1. amorphous InGaZnO4 of low density (4.75 g/cm³), Zn atom (bonded to 4 O; 3.82 Å from the defect) at interstitial H (charge -1; as H on metal; nearest metals In at 1.8 Å, Ga at 3.0 Å, Ga at 3.0 Å, In at 3.0 Å and Zn at 3.1 Å): HSE06 on r²SCAN geometries (remark: such values missed their lab check; a learned potential made the glass; usually not the lowest form at this charge; the sign means little, as η is near 1) QCC C_Q for Zn-67 25.2 MHz